Simulation summary

GaSCl [P213, No. 198] by r²SCAN => modulus of elasticity in shear 7 GPa, E-modulus 16 GPa